Simulation summary

Task: estimate the DFT-r2SCAN result for monoclinic ClKO3 [P2_1/m].
Answer: slope of Eg versus pressure -49.5 meV/GPa, calculated band-gap deformation potential dE_g/d ln V 0.89 eV, calculated change in the smallest direct energy gap per unit volumetric strain 0.88 eV and incompressibility K 18.0 GPa

Task: estimate the r²SCAN+U result for Cu3Mo4O12 [R-3].
Answer: slope of Eg versus pressure -14.0 meV/GPa, calculated band-gap deformation potential dE_g/d ln V 3.11 eV, calculated change in the smallest direct energy gap per unit volumetric strain 3.11 eV, logarithmic volume derivative of the magnetic moment 0.85 and incompressibility K 222 GPa

Q: What does r²SCAN+rVV10 give for Cs2PaBr2Cl4 [C2/m]?
A: The slope of Eg versus pressure is -7.2 meV/GPa, the calculated band-gap deformation potential dE_g/d ln V is 0.12 eV, the calculated change in the smallest direct energy gap per unit volumetric strain is 0.12 eV, the logarithmic volume derivative of the magnetic moment is 0.03 and the incompressibility K is 16.9 GPa.

Q: What does DFT-r2SCAN give for LaMn2NSi [Cmcm]?
A: The slope of Eg versus pressure is -16.3 meV/GPa, the calculated band-gap deformation potential dE_g/d ln V is 1.56 eV, the calculated change in the smallest direct energy gap per unit volumetric strain is 1.66 eV, the logarithmic volume derivative of the magnetic moment is 0.94 and the incompressibility K is 95.7 GPa.

Task: estimate the DFT-r2SCAN result for umbite (K2ZrSi3O9·H2O).
Answer: slope of Eg versus pressure 93.4 meV/GPa, calculated band-gap deformation potential dE_g/d ln V -4.28 eV, calculated change in the smallest direct energy gap per unit volumetric strain -4.10 eV and incompressibility K 45.8 GPa

Task: estimate the r²SCAN+U result for Ba3Fe2IrO9 [P-3m1].
Answer: slope of Eg versus pressure -6.8 meV/GPa, calculated band-gap deformation potential dE_g/d ln V 0.96 eV, calculated change in the smallest direct energy gap per unit volumetric strain 0.96 eV, logarithmic volume derivative of the magnetic moment 0.03 and incompressibility K 141 GPa

Task: estimate the DFT-r2SCAN result for NOSe2Tb3 [C2/m] (remark: 4f levels left out).
Answer: slope of Eg versus pressure -32.7 meV/GPa, calculated band-gap deformation potential dE_g/d ln V 2.49 eV, calculated change in the smallest direct energy gap per unit volumetric strain 2.26 eV and incompressibility K 76.0 GPa

Task: estimate the r²SCAN+rVV10 result for SrMg2As2 [P-3m1].
Answer: slope of Eg versus pressure -16.7 meV/GPa, calculated band-gap deformation potential dE_g/d ln V 0.89 eV, calculated change in the smallest direct energy gap per unit volumetric strain -5.08 eV and incompressibility K 53.5 GPa

Q: What does DFT-r2SCAN give for Cl6Na3Sc [P2_1/c]?
A: The slope of Eg versus pressure is -1.1 meV/GPa, the calculated band-gap deformation potential dE_g/d ln V is 0.03 eV, the calculated change in the smallest direct energy gap per unit volumetric strain is -0.07 eV and the incompressibility K is 24.4 GPa.

Task: estimate the DFT-r2SCAN result for BiGaO3 [P2_1/c].
Answer: slope of Eg versus pressure 94.3 meV/GPa, calculated band-gap deformation potential dE_g/d ln V -3.97 eV, calculated change in the smallest direct energy gap per unit volumetric strain -2.57 eV and incompressibility K 42.1 GPa

Task: estimate the DFT-r2SCAN result for Nb3O24P6Zr [R3].
Answer: slope of Eg versus pressure 6.7 meV/GPa, calculated band-gap deformation potential dE_g/d ln V -0.44 eV, calculated change in the smallest direct energy gap per unit volumetric strain -0.28 eV and incompressibility K 65.8 GPa

Task: estimate the DFT-r2SCAN result for Ca2Cu2S5Zr [C2/m].
Answer: slope of Eg versus pressure -40.0 meV/GPa, calculated band-gap deformation potential dE_g/d ln V 2.41 eV, calculated change in the smallest direct energy gap per unit volumetric strain 1.46 eV and incompressibility K 60.4 GPa

Task: estimate the r²SCAN+U result for BaFe2NdO5 [P4/mmm] (remark: 4f levels left out; 4f moments left out).
Answer: slope of Eg versus pressure 29.7 meV/GPa, calculated band-gap deformation potential dE_g/d ln V -4.16 eV, calculated change in the smallest direct energy gap per unit volumetric strain -4.44 eV, logarithmic volume derivative of the magnetic moment 0.05 and incompressibility K 140 GPa

Q: What does r²SCAN+rVV10 give for CsNaSe [P4/nmm]?
A: The slope of Eg versus pressure is 174 meV/GPa, the calculated band-gap deformation potential dE_g/d ln V is -3.75 eV, the calculated change in the smallest direct energy gap per unit volumetric strain is -4.18 eV and the incompressibility K is 21.5 GPa.

Task: estimate the r²SCAN+rVV10 result for CsSe3Te [P2_1/c].
Answer: slope of Eg versus pressure -73.3 meV/GPa, calculated band-gap deformation potential dE_g/d ln V 1.33 eV, calculated change in the smallest direct energy gap per unit volumetric strain 1.14 eV and incompressibility K 18.1 GPa

Q: What does r²SCAN+U+rVV10 give for CdI2-type CoO2?
A: The slope of Eg versus pressure is -34.4 meV/GPa, the calculated band-gap deformation potential dE_g/d ln V is 1.49 eV, the calculated change in the smallest direct energy gap per unit volumetric strain is 1.70 eV, the logarithmic volume derivative of the magnetic moment is 0.27 and the incompressibility K is 43.2 GPa.